Simulation summary

MnPd5 in Amm2, +1.5% uniaxial strain along [100] / HSE06 / calculated band gap: 0.00 eV
Hg6ZnCd5Se4Te8 in Fmm2 / PBEsol / volume: 31.8 Å³/atom
Y6Cu6InGe2 in C2/m / PET-OMat-S (machine-learned potential) / volume: 20.2 Å³/atom
MgZrCoIn in P4_222 / PET-OMat-S (machine-learned potential) / volume: 18.4 Å³/atom
ordered GaP0.375Sb0.625 in P3m1 / r2SCAN / volume: 25.5 Å³/atom
La2FeNiO6 in R-3 / LDA (remark: doubtful: the cells may be in different spin or electronic states, so their differences needn't come from the stated change) / net magnetic moment: 0.40 μB/atom
YGaCl6 in R-3, keeping the BiGaCl6 lattice / SevenNet-0 (machine-learned potential) / bulk modulus: 8 GPa
WTeO6 in P-3 / HSE06 / median energy of the optical transitions: 6.364 eV
Lu3Ru2Al in P4/mmm / PET-OMAD-S (machine-learned potential) / formation energy: -0.44 eV/atom
alpha-Ta2C in P-3m1 / r2SCAN (remark: without LO-TO splitting) / highest zone-center phonon frequency: 652 cm-1
C4F12O5Sb2 in C2/c, at 1 GPa / r2SCAN+D3(BJ) (remark: without LO-TO splitting) / highest zone-center phonon frequency: 1663 cm-1
HfIr2Cu in P4/mmm / mBEEF / formation energy: -0.63 eV/atom